Calculated properties

DFT-HSE06 run on SiP2O7 [P21/c], neutral O vacancy (site 3 of 4), 40-atom cell, from the pure elements finished: E_f = 4.52 eV
SevenNet-0 (machine-learned potential) run on V₇Ti [R-3m, No. 166], neutral missing vanadium atom (Va_V) (next to 1 Ti and 13 V), titanium-rich, 32 atoms/cell finished: E_f = 1.85 eV
PET-OMat-S (machine-learned potential) run on Mo₅WC₃ [Cm, No. 8], neutral missing carbon atom (V_C) (next to 4 Mo and 2 W), 36-atom host supercell, chemical potentials taken from the elemental phases finished: E_f = 0.55 eV
DFT-HSE06 run on BiIrSc [F-43m, No. 216], neutral argon interstitial (Arᵢ), 24-atom host supercell, chemical potentials taken from the elemental phases (remark: doubtful: it includes the strain energy of another functional's geometry) finished: E_f = 4.34 eV
DFT-HSE06 run on Sn₂Ga₃Co₅ [P2₁/m, No. 11], neutral tin self-interstitial (Snᵢ), 40-atom host supercell, chemical potentials taken from the elemental phases (remark: doubtful: it includes the strain energy of another functional's geometry) finished: E_f = 1.26 eV
TM run on Cd₂SeTe [P3m1, No. 156], neutral hydrogen interstitial (Hᵢ), 36-atom host supercell, chemical potentials taken from the elemental phases (remark: doubtful: it includes the strain energy of another functional's geometry) finished: E_f = 1.65 eV
DFT-HSE06 run on CuTa₄Te₄Se₄ [F-43m, No. 216], neutral missing selenium atom (V_Se), 52-atom host supercell, chemical potentials taken from the elemental phases (remark: doubtful: it includes the strain energy of another functional's geometry) finished: E_f = 3.62 eV
r²SCAN+D4 run on AgCaAsO₄ [Cmcm, No. 63], neutral arsenic antisite on the silver site (As_Ag), 28-atom host supercell, chemical potentials taken from the elemental phases (remark: doubtful: it includes the strain energy of another functional's geometry) finished: E_f = 2.28 eV
MACE-MPA-0 (machine-learned potential) run on NiPt₃Zr₂Si₄ [P-4m2, No. 115], neutral missing silicon atom (V_Si) (site 2 of 3), 40-atom host supercell, chemical potentials taken from the elemental phases finished: E_f = 0.89 eV
DFT-r2SCAN run on Bi₃AsS₃ [P2₁/m, No. 11], neutral missing arsenic atom (V_As), 28-atom host supercell, chemical potentials taken from the elemental phases finished: E_f = 1.55 eV
DFT-HSE06 run on Zn₄Cd₂MgO₇ [Cm, No. 8], neutral missing oxygen atom (V_O) (site 5 of 7), 42-atom host supercell, chemical potentials taken from the elemental phases (remark: doubtful: it includes the strain energy of another functional's geometry) finished: E_f = 3.75 eV
DFT-HSE06 run on Sn₂AgPdLa [P4/nmm, No. 129], neutral missing palladium atom (V_Pd), 30-atom host supercell, chemical potentials taken from the elemental phases (remark: doubtful: it includes the strain energy of another functional's geometry) finished: E_f = 1.81 eV
BEEF-vdW run on Au₃BaSi [C2/m, No. 12], neutral silicon antisite on the gold site (Si_Au) (8-fold site), 30-atom host supercell, chemical potentials taken from the elemental phases (remark: doubtful: it includes the strain energy of another functional's geometry) finished: E_f = 1.22 eV
r²SCAN+SOC run on Mo₂NbSe₄Te₂, neutral missing tellurium atom (V_Te) in a sheet, 27-atom host supercell, chemical potentials taken from the elemental phases (remark: doubtful: it includes the strain energy of another functional's geometry) finished: E_f = 1.87 eV
r²SCAN+SOC run on BiGaO3 [Pnma], neutral Ga vacancy, 40-atom cell, from the pure elements finished: E_f = 6.16 eV
rMS-RPBEl run on Nb₄TaSe₂S₂ [C2/m, No. 12], neutral sulfur self-interstitial (Sᵢ), 27-atom host supercell, chemical potentials taken from the elemental phases (remark: doubtful: it includes the strain energy of another functional's geometry) finished: E_f = 3.11 eV